DFT results

Task: estimate the HSE06 result for a complex of a substitutional aluminum impurity at the lanthanum site and an oxygen monovacancy (AlLa–VO) in A-La2O3 (charge -2, spin 1, on the O site with 4 La at a mean 2.39 Å, about C1 symmetry, nucleus: La with 7 O at 2.32 to 2.78 Å, 3.84 Å from the atom with the most spin) (remark: hardly checked against measurements for such a metal; the ground state is unsure; probably depends on the cell's size; the orbital term is left out, and may be large; the isotropic part lacks core polarization).
Answer: isotropic hyperfine constant a_iso of ¹³⁹La 18.4 MHz and anisotropic HF constant b of ¹³⁹La (defined by A∥ = a + 2b) -0.31 MHz